Computed values

r2SCAN molecular dynamics predicts that the recoil ejection of GaCl from the surface of surface obtained by adding 5.9 Cl atoms per nm² to the bare (110) face of GaAs (GaCl given 4.296 eV along the outward surface normal as one unit, bound to the surface by 2 Ga-As and 1 Ga-Cl bonds, Ga 1.95 Å beneath the top atom, 1.35 nm² cell, T = 0 K, one MD run) has a magnetic moment within the GaCl's atomic spheres (at 21.09 fs) of 0.00 μB, a magnetic moment within the GaCl's atomic spheres (at 42.07 fs) of 0.00 μB, a magnetic moment within the GaCl's atomic spheres (at 66.58 fs) of 0.00 μB, a magnetic moment within the GaCl's atomic spheres (at 102.31 fs) of 0.16 μB, a magnetic moment within the GaCl's atomic spheres (at 151.43 fs) of 0.00 μB and a magnetic moment within the GaCl's atomic spheres (at 205.01 fs) of 0.00 μB.